Simulation summary

CdIrO6Sr3 [#167], Ga incorporated on the Ir sublattice, substituted fraction x = 1/4 / HSE06 hybrid DFT / cell spin magnetic moment 4 Bohr magnetons / maximum local spin moment 0.651 Bohr magnetons
PbGe [F-43m] / DFT (PBE) / length of lattice vector a 6.444 angstrom / crystallographic density Dx 6.946 g/cm3 / average distance from each atom to its closest neighbor 2.790 angstrom / smallest interatomic separation 2.790 angstrom
ordered CdS0.5Te0.5 [#160], neutral vacant Cd site (next to 1 S and 3 Te), 28-atom supercell, referenced to the pure elements / DFT (PBE) (remark: doubtful: it includes the strain energy of another functional's geometry) / formation energy E_f 1.33 eV
Li2NbBiO6 [R-3], P substituting for O, 16.7% P / DFT (PBE) / cell spin magnetic moment 1 Bohr magnetons / maximum local spin moment 0.325 Bohr magnetons
face-centered cubic ruthenium / DFT (PBEsol) / length of lattice vector a 3.768 angstrom / crystallographic density Dx 12.55 g/cm3 / average distance from each atom to its closest neighbor 2.664 angstrom / mean nearest-neighbour (NN) distance of ruthenium for a coordination number of 12 2.664 angstrom; vs measured: Ru (P63/mmc): density 12370 kg/m³ (293 K)
ordered Hf0.8Zr0.2N(010) [#71], 6.8-Å-thick slab / DFT (PBE) / calculated bandgap 0.00 eV
ordered Sn0.5Ge0.5F2 [#20] / DFT (PBE) / directional harmonic mean hole mass ⟨1/mh*⟩⁻¹ 1.786 mₑ
Ge2SnSiO8 [P1] / DFT (PBEsol) / calculated bandgap 3.34 eV
CaO6Sn2Sr [#225] / WC / electron effective mass m* 0.18 mₑ
matlockite-type BrFSr(100), 8.3-Å-thick slab / r2SCAN meta-GGA / average distance from each atom to its closest neighbor 2.662 angstrom / z_max − z_min of the slab's atomic positions 6.653 angstrom / smallest interatomic separation 2.403 angstrom
O6ReW [#123], Nb incorporated on the W sublattice, substituted fraction x = 1/4 / DFT (PBEsol) / length of lattice vector a 5.374 angstrom / length of lattice vector c 3.796 angstrom / mean distance between the dopant and its 6 nearest neighbours 1.948 angstrom / lattice volume change on a per-atom basis 0.890 %
Al4GaInN6 [#8] / DFT (PBEsol) / enthalpy of mixing ΔH_mix from the Cm end members GaAl2N3 and InAl2N3 14.62 meV/atom